Calculated properties

At the r²SCAN+rVV10 level, monoclinic Cd3PBrI2 (space group Pm, #6) (uniaxially strained by -1.5% along [010]) shows a computed smallest direct gap of 1.564 eV.

At the HISS level, tetragonal ordered In0.5Ga0.5As0.5P0.5 (space group P-4m2, #115) (uniaxially strained by +0.75% along [001]) shows a computed smallest direct gap of 1.638 eV, an energy relative to the unstrained cell of 0.357 meV/atom and a uniaxial stress, positive in tension of 0.645 GPa.

At the mBJ level, tetragonal Zn2OS (space group I-42d, #122) shows a computed smallest direct gap of 2.912 eV.

According to HSE06, triclinic Na2BeGeSe3S (space group P1, #1) (ε_biax = +0.75% in the (001) plane) has a computed smallest direct gap of 3.223 eV.